DFT results

Q: What does DFT-LDA give for cubic Ag1 Al1 Co1 (F-43m) (remark: not the ground state; doubtful: it includes the strain energy of another functional's geometry)?
A: The formation energy per atom is 0.55 eV atom⁻¹.

Task: estimate the DFT-LDA result for trigonal ordered Ge0.625Si0.375 (P3m1) (+1% biaxial strain parallel to (0001)) (remark: without LO-TO splitting).
Answer: top zone-centre optical mode 406 1/cm